First-principles data

Calculations on an O atom (bonded to 2 In, 1 Ga and 1 Zn; to 3 In, 1 Ga and 1 Zn without the defect; 2.87 Å from the defect) at an O vacancy (charge 0; the missing O was bonded to 3 In and 1 Ga; nearest metals In at 1.8 Å, In at 2.0 Å, In at 2.2 Å, Ga at 2.4 Å and Ga at 3.3 Å) in a-InGaZnO₄ with r2SCAN meta-GGA (remark: such values missed their lab check; a learned potential made the glass) yield a quadrupole coupling C_Q of ¹⁷O of 1.22 MHz and a field-gradient asymmetry η of 0.85.